Calculated properties

formula  symmetry  case  method  result
CaAlGeN3  P21, monoclinic  (1 0 1) surface plane  G0W0 from r²SCAN, with the vacuum from r²SCAN  ionisation energy by G0W0 6.37 eV; electron affinity by G0W0 1.35 eV
CsAlSi3P4  P21/m, monoclinic  (0 0 1) surface plane  band alignment in G0W0 (on r²SCAN's bands)  ionisation energy by G0W0 2.35 eV; electron affinity by G0W0 at the most stable face -0.09 eV
spinel ZnGa2O4  -  (1 0 0) surface plane  band alignment in G0W0 (on r²SCAN's bands)  ionisation energy by G0W0 8.28 eV; electron affinity by G0W0 at the most stable face 3.22 eV
Al4Ge3Sb4SiO24  Pmm2, orthorhombic  (1 0 0) surface plane  band alignment in G0W0 (on r²SCAN's bands)  ionisation energy by G0W0 9.89 eV; electron affinity by G0W0 at the most stable face 4.88 eV